- Al₂AsSb [No. 122], O-for-As substitution (O_As): r2SCAN+rVV10 with HSE06 band edges (remark: further charges may be stable) (+1/-1) charge transition level above the VBM 0.90 eV, (+1/-1) charge transition level below the CBM 0.93 eV
- Si, B–vacancy pair moving on the Si sublattice, neutral charge state, unpaired electrons: 1: RPA+ on r2SCAN's orbitals (remark: r2SCAN's gap at that k-point is only 0.49 eV in one structure, and the RPA is unsure at small gaps; The program warned of lost_moment; this method missed its lab check) migration barrier in all three dimensions 2.34 eV
- hexagonal CrSi₂, (101̄1) face, top layer a half layer of Si, then Si, from the bulk band edges: DFT-HSE06 electron affinity (EA) 3.46 eV
- Mn₂O₅Y [No. 55], neutral Mn monovacancy (V_Mn), Wyckoff position 4h (0.09, 0.65, 0.5), in the Mn-rich limit: r2SCAN+U ΔEf 8.26 eV
- Pb₇SnTe₈ [No. 225], (110) face, top layer a half layer of Pb₄Te₄, then Pb₃SnTe₄: r2SCAN+rVV10 displacement of surface tellurium atoms away from the middle of the slab -0.05 Å, displacement of surface lead atoms away from the middle of the slab -0.31 Å
- Nb3Au2 [I4/mmm], (101) surface, ending in Au over Nb and Au: DFT-r2SCAN vacuum work function 4.02 eV
- AlGa₇O₁₂ [No. 2], interstitial H atom (Hᵢ): r2SCAN with HSE06 band edges (+1/-1) charge transition level above the VBM 4.21 eV, (+1/-1) charge transition level below the CBM 0.17 eV
- O₄SZn [No. 63], (110) face, top layer O, then S and 2 O: DFT-r2SCAN displacement of surface oxygen atoms away from the middle of the slab -0.03 Å
- KMgP3O9 [P-6c2], O vacancy, site 12l at 0.07 0.41 0.12: r2SCAN with HSE06 band edges (remark: further charges may be stable) number of unpaired electrons in the +2 charge state 0.00, number of unpaired electrons in the +1 charge state 1, number of unpaired electrons in the 0 charge state 0.00
- CdMgSe₂ [No. 115], (100) face, top layer CdSe, then MgSe, from the bulk band edges: r2SCAN+rVV10 electron affinity (EA) 4.39 eV
- quartz-type AsBO₄, F-for-O substitution (F_O), 6c (0.08, 0.69, 0.78): r2SCAN with HSE06 band edges PL FWHM (300 K, hole capture, initial charge -1) 0.82 eV
- W0.75Mo0.25 [Im-3m], random alloy: DFT-r2SCAN ΔEf 0.00 eV atom⁻¹